Simulation summary

With HSE, we obtain for the Sc-Zr pair (Sc_Al–Zr_Al) in 2H-AlN (charge 0, spin 1/2, about C1 symmetry, nucleus: N with 2 Al at 1.83 to 1.84 Å, 1 Zr at 2.04 Å and 1 Sc at 2.06 Å, 2.04 Å from the atom with the most spin) an isotropic ¹⁴N hyperfine coupling a of -1.12 MHz, an axial ¹⁴N hyperfine coupling b (A∥ = a + 2b) of 1.96 MHz, a quadrupole coupling eQVzz/h of ¹⁴N of 0.91 MHz, a field-gradient asymmetry η of 0.21, a net spin on the atom (in its Voronoi cell) of 0.051 electrons and a net p spin on the atom (in its PAW sphere) of 0.007 electrons.

With r2SCAN+rVV10, we obtain for the reaction O-Sn(OMe)3* + H2O → O-Sn(OH)(OMe)2* + MeOH (co-reactant's ligand exchange; following O-H* + Sn(OMe)4 → O-Sn(OMe)3* + MeOH; the grafted Sn is bonded to one O and one OH of the surface) on hydroxylated wurtzite ZnO(0001), OH_br density = 5.6 nm⁻² (br = bridging) (1.08 nm² supercell) (remark: this method missed its lab check on barriers; a higher saddle may lie on the way; the barrier may be largely the molecule's release from another site; the polar slab has an unscreened field) an activation barrier (from the adsorbed state) of 0.91 eV, a transition-state energy (relative to the separated reactants) of -0.40 eV, a reverse barrier (from the adsorbed products) of 0.30 eV and an overall barrier (largest rise from any state to a later one, desorption included) of 1.29 eV.

With GGA-PBEsol, we obtain for polar orthorhombic (Pca21) Hf₀.₅Zr₀.₅O₂ with Si on 3.12% of the cation sites and Ce on 3.12% of the cation sites (zero external stress, single Hf₁₅Zr₁₅SiCeO₆₄ SQS cell, lowest-lying free (unconstrained) switching path found, 32-f.u. cell) (remark: not checked against measurements) a switching barrier of 17.8 meV per formula unit.

Calculations on out-diffusion of B at the tetragonal WSi₂(112) surface with Si termination (1.2 B/nm², most stable site at 2.15–4.3 Å depth → most stable site at depth ≤ 2.15 Å) with BEEF-vdW on rescaled rev-vdW-DF2 geometries (remark: not checked against measurements; a lower route may have been missed; the saddle leads to a state with a displaced host atom) yield an overall barrier (without zero-point energy) of 0.95 eV.

With GGA-PBEsol, we obtain for Au on Pt's site at the 1/2⟨110⟩ 60° dislocation in Pt (space group Fm-3m) (Burgers vector 1/2⟨110⟩, line along ⟨110⟩, glide plane (111), one defect per 8.3 Å of line) a distance from Au to its nearest atom (in the bulk) of 2.78 Å and a Löwdin charge of Au (in the bulk) of 0.43 e.

With LAK on r2SCAN geometries, we obtain for an O atom (bonded to 3 Ga; 3.31 Å from the defect) at an O vacancy (charge 0; the missing O was bonded to 1 In and 2 Ga; nearest metals Ga at 1.4 Å, In at 1.7 Å, Ga at 2.6 Å, Ga at 3.5 Å and Ga at 3.5 Å) in amorphous ternary oxide containing indium and gallium in a mole ratio of 1 to 5 (remark: such values missed their lab check; a learned potential made the glass; includes a lasting rearrangement of the glass) a quadrupole coupling C_Q of ¹⁷O of 4.64 MHz.

With r²SCAN, we obtain for an In atom (bonded to 5 O and 1 H; to 5 O without the defect; 2.02 Å from the defect) at an O vacancy holding one H (charge -1; as H on metal; the missing O was bonded to 3 In; nearest metals In at 1.7 Å, In at 2.0 Å, In at 2.3 Å, In at 2.9 Å and Zn at 3.4 Å) in amorphous In-Zn oxide (In:Zn = 5:1) (remark: such values missed their lab check, which had only other elements; a learned potential made the glass; the structure isn't a minimum in HSE06; it may ionize in a larger cell; metals trap two of the electrons, and in HSE06 such forms are almost never as stable as charge +1) a quadrupole coupling C_Q of ¹¹⁵In of -136 MHz and a field-gradient asymmetry η of 0.47.

With HISS, we obtain for a Tc substitutional on Al in α-Al₂O₃ (space group R3̄c, No. 167) (net magnetization 3 μB (q = +1), 2 μB (q = 0)) (remark: such values missed their lab check) a vertical emission energy if radiative (electron capture at charge +1) of 3.89 eV, a vertical photoionization energy (electron release from charge 0) of 6.14 eV, a vertical emission energy if radiative (hole capture at charge 0) of 3.31 eV and a vertical photoionization energy (hole release from charge +1) of 5.55 eV.

Calculations on one Si atom on free-standing pristine monolayer 1H-WS2 (where it lands) with RPBE-D3(0) on r2SCAN+rVV10 geometries yield a net spin moment of 2 μB.

Calculations on wurtzite Al0.67Sc0.33N with Y on 16.7% of the cation sites ((0001) film at +1% biaxial strain, one quasi-random Al24Sc16Y8N48 cell, lowest unconstrained path found for polarization reversal in 48 formula units) with DFT-LDA (remark: not checked against measurements) yield a switching barrier of 31.9 meV per formula unit.

Calculations on a Ga atom (bonded to 4 O; 3.96 Å from the defect) at interstitial H (charge -1; as H on metal; nearest metals Ga at 1.6 Å, Zn at 1.8 Å, Ga at 3.0 Å, Ga at 3.1 Å and Ga at 3.2 Å) in amorphous ternary oxide containing gallium and zinc in a mole ratio of 2 to 1 with r²SCAN (remark: such values missed their lab check; a learned potential made the glass; usually not the lowest form at this charge; includes a lasting rearrangement of the glass) yield a quadrupole coupling C_Q of ⁷¹Ga of 17.8 MHz and a field-gradient asymmetry η of 0.37.

Calculations on an N atom (bonded to 3 Si) of intact adsorbed trisilylamine on clean m-HfO₂(001) (areal coverage of 0.95 per square nanometer) with r2SCAN ΔSCF on r2SCAN+rVV10 geometries (remark: not checked against measurements; the surface is metastable, as it has a lower form; at best metastable, as a reacted form is lower; a bond of the surface opens) yield a core-level N 1s binding-energy shift (relative to N bonded to 3 Si in gaseous SiH3(NSi2H6)) of -0.56 eV, an initial-state part of the N 1s shift (relative to N bonded to 3 Si in gaseous SiH3(NSi2H6)) of 0.59 eV and a final-state (screening) part of the N 1s shift (relative to N bonded to 3 Si in gaseous SiH3(NSi2H6)) of -1.15 eV.